DFT results

Within DFT-PBEsol, BeFeCoSi (F-43m) is found to have a lattice parameter a of 5.314 Å, a mass density of 6.722 g/cm^3, an average distance from each atom to its closest neighbor of 2.301 Å and a minimum nearest-neighbour distance of 2.301 Å.

Within DFT-PBEsol, Al substituting for Si in 3C-SiC (F-43m) (1 in 27) is found to have a lattice parameter a of 4.376 Å, an average nearest-neighbor distance at the 4-coordinate dopant site of 1.980 Å and a relative change in volume per atom of 0.609 %.